transition-state theory on optB88-vdW//r2SCAN+rVV10 run on bare W(110), reaction [C4H9S]* + AlCl3 → Cl* + [C4H9S]AlCl2* at a full inhibitor layer of butanethiol (bound by BuSH → C4H9S* + ½ H2; 6.1 per nm²), 1.48 nm² cell, gas at 10 Pa (remark: not checked against measurements; from a constrained structure, not a true saddle; the top may be a constrained point on the way into the layer; with estimated vibrations) finished: log10 of the first-order rate constant for reaction of the adsorbed species, in s⁻¹, at 250 °C = -15.7
transition-state theory on rev-vdW-DF2//r2SCAN+rVV10 run on bare Ru(0001) surface, reaction [C2H5O]* + RuCp2 → C5H5* + [C2H5O]Ru(C5H5) (RuCp2 = bis(cyclopentadienyl)ruthenium) at a full inhibitor layer of ethanol (bound by EtOH → C2H5O* + ½ H2; 5.7 per nm²), less one molecule per cell,, 10 Pa gas pressure, 1.57 nm² cell (remark: not checked against measurements; a lower path may exist; an inhibitor lifts off the surface, over an unknown barrier; from a constrained structure, not a true saddle; with estimated vibrations) finished: log10 of the first-order rate constant for reaction of the adsorbed species, in s⁻¹, at 250 °C = -5.8
transition-state theory on rev-vdW-DF2//r2SCAN+rVV10 run on amorphous HfO2 surface with an OH density of 6.7 nm⁻², reaction O-[C5H10F3Si]* + Hf(NMe2)4 → O-Hf(NMe2)3* + [C5H10F3Si]NMe2 (Hf(NMe2)4 = tetrakis(dimethylamido)hafnium) at a full inhibitor layer of (dimethylamino)dimethyl(3,3,3-trifluoropropyl)silane (bound by SiMe2(C2H4CF3)(NMe2) + H* → SiC5H10F3* + C2H7N; 1.7 per nm²), less one molecule per cell,, 10 Pa gas pressure, 1.19 nm² cell (remark: not checked against measurements; an unconfirmed saddle; one patch of a glass that a learned potential made; with estimated vibrations) finished: log10 of the first-order rate constant for reaction of the adsorbed species, in s⁻¹, at 250 °C = -4.9
transition-state theory on ωB97M-V//r2SCAN+rVV10 run on dehydrated a-SiO2 (1.4 free OH nm⁻², strained and exposed Si), reaction HfCl4 → HfCl3* + Cl* at a full inhibitor layer of (dimethylamino)trimethylsilane (bound by SiMe3(NMe2) → SiC3H9* + C2H6N*; 0.7 per nm²), 10 Pa gas pressure, 1.45 nm² cell (remark: not checked against measurements; one patch of a glass that a learned potential made; the slab has a lower form; with estimated vibrations) finished: log10 of the first-order rate constant for reaction of the adsorbed species, in s⁻¹, at 250 °C = 5.0